Simulation summary

Compound & Symmetry & System & Theory & Remark & Electron affinity [eV] & lab value \\
\hline
InGaN$_{2}$ & - & (100)-oriented film, thickness ≈ 8 Å, indexed as {11-20} in the underlying hexagonal cell, Al substituted for the outermost In & PBEsol & - & 4.56 & - \\
Pb$_{2}$SeTe (100) & I4$_{1}$/amd & slab thickness = 6.3 Å & HISS+SOC & - & 3.47 & - \\
La$_{2}$Ti$_{2}$O$_{7}$ & - & (110)-oriented film, roughly 12 angstroms thick, using the ordered phase's crystallographic axes, outermost oxygen atoms replaced by sulfur & HISS & - & 2.68 & - \\
RbNa$_{2}$Bi (010) & Pmmn & slab thickness = 10.8 Å & PBEsol & - & 2.62 & - \\
TiMo$_{4}$S$_{8}$Se$_{2}$ & - & two-dimensional structure & LDA & doubtful & 5.90 & - \\
HfZrS$_{2}$Se$_{2}$ & - & two-dimensional structure & HSE06 & - & 4.97 & - \\
CsNaTe (100) & P4/nmm & slab thickness = 5.2 Å & MVS & - & 0.39 & - \\
Pb$_{5}$SnS$_{4}$Se$_{2}$ (10$\bar{1}$0) & P$\bar{3}$m1 & slab thickness = 7.3 Å & MS2 & - & 4.09 & - \\
Rb$_{2}$TlBr$_{3}$ (100) & Immm & slab thickness = 9.5 Å & HSE12 & - & 1.15 & - \\
InGa$_{4}$AsSb$_{4}$ (11$\bar{2}$0) & R3m & slab thickness = 6.5 Å & r2SCAN & - & 4.54 & - \\
LaCN$_{2}$F & - & (110)-oriented film, roughly 13 angstroms thick, using the ordered phase's crystallographic axes & r2SCAN & - & 2.23 & - \\
WMoTe$_{4}$ & - & Cr at the W position in a sheet, 1/6 substitution & vdW-DF3-opt2 & - & 4.25 & - \\
RuNiLa2O6 & P21/c & (010) slab, 8.5 Å slab & r2SCAN & - & 3.99 & - \\
SnGeBi4Te8 & - & Sb substituting for Bi (site 1 of 2) in a sheet, 12.5% Sb & PBEsol & - & 4.31 & - \\
stishovite (SiO$_{2}$) & P4$_{2}$/mnm & (110) slab, slab thickness = 8.9 Å & HSEsol & - & 3.46 & SiO2 (amorphous): electron affinity 0.9 eV (300 K, approximate) \\
MgZn$_{2}$N$_{2}$ (10$\bar{1}$1) & P$\bar{3}$m1 & slab thickness = 12.8 Å & HSEsol & - & 3.04 & - \\